When Cs3SbO4 in I-43m is calculated with r²SCAN, the density is 4.70 g/cc, the E_hull (compound itself excluded from the hull) is 104 meV/atom and the atomization energy per atom is 3.60 eV atom⁻¹. We ran r²SCAN on Sn2Ir2Ba in I4/mmm (no spin) and found that its incompressibility is 77 GPa. We ran r²SCAN on MgBe2H6 in Ibam and found that its calculated bandgap energy is 5.57 eV. We ran r²SCAN on Ba5Sc4O11 in I4/mmm and found that its calculated bandgap energy is 2.15 eV. When Er2Ba3O6 in Cmce is calculated with r²SCAN, the cell volume per atom is 18.3 Å^3/atom. We ran r2SCAN+rVV10 on PdCsBr3 in P6_3/mmc and found that its frozen-geometry energy gain of ferromagnetic over antiparallel order is -65.0 meV per magnetic atom, its change in the magnetic energy difference (antiparallel minus parallel) per 1% volume increase is 4.43 meV per magnetic atom, its (V_↑↑ − V_↑↓)/V_↑↓ is 2.09 %, its ratio of magnetic moment magnitudes, parallel to antiparallel spin order is 1.07, its relative decrease in the AFM stabilization energy for a 1% volume expansion is 6.8 % and its energy difference E_FM − E_AFM at the same geometry is 65 meV per magnetic atom. When Sn4Pt4Rb in I4/m (no spin) is calculated with r²SCAN, the density is 10.15 g/cc, the atomization energy per atom is 4.57 eV atom⁻¹ and the density of states at the Fermi energy is 0.16 per eV per atom. When ZrLi2TeO6 in R3 is calculated with r²SCAN, the r2SCAN electronic dielectric constant is 3.97. When InMn3N (Pm-3m) is measured, the saturation moment per atom is 0.618 μB (perovskite, ferromagnetic, per Mn atom). When antiperovskite InMn3N is calculated with r²SCAN, the magnetic moment is 0.70 μ_B/atom. We ran r²SCAN on NiNa3H5 in I4mm and found that its magnetic moment is 0.00 μ_B/atom. We ran r2SCAN+rVV10 on FeSi4P4 in P1 and found that its E_f is -0.28 eV atom⁻¹. When NiBaS2 in I2_12_12_1 is calculated with HSE, the E_f is -1.43 eV atom⁻¹. When LiBiF6 in R-3 is calculated with HSE, the calculated min. direct gap is 5.23 eV. We ran r2SCAN+rVV10 on WTe2I in Pmmn and found that its density is 7.91 g/cc, its E_hull (compound itself excluded from the hull) is 74 meV/atom, its atomization energy per atom is 3.78 eV atom⁻¹ and its density of states at the Fermi energy is 0.36 per eV per atom. We ran r2SCAN+U on MnAgF3 in R-3 (remark: the magnetic order is undecided) and found that its magnetic moment is 1.00 μ_B/atom. We ran r2SCAN+U on Fe-I boracite (Fe3B7O13I) in R3c and found that its incompressibility is 150 GPa.